Simulation summary

Q: What does r²SCAN shifted to the HSE06 gap give for SrGaH4I [C2/m]?
A: The n(589 nm) at 21° from the a axis is 1.95, the refractive index at 26° from [001] at a wavelength of 589 nm is 1.95 and the refractive index n_b at 589 nm is 1.96.

Q: What does r²SCAN+rVV10 shifted to the HSE06 gap give for Cs2PdPt2S4 (cesium palladium platinum sulfide) [Fmmm]?
A: The refractive index along the a axis at 589 nm is 2.71, the refractive index n_b at 589 nm is 2.84 and the index of refraction for c-polarized light (589 nm) is 2.88.

Q: What does r²SCAN+rVV10 shifted to the HSE06 gap give for DyHI2 [R3m]?
A: The ordinary index n_o at 589 nm (E ⊥ c) is 2.45 and the index of refraction for c-polarized light (589 nm) is 2.41.

Q: What does r²SCAN+rVV10 shifted to the HSE06 gap give for Tl3At2Br [Immm]?
A: The refractive index along the a axis at 589 nm is 2.77, the refractive index n_b at 589 nm is 2.81 and the index of refraction for c-polarized light (589 nm) is 2.77.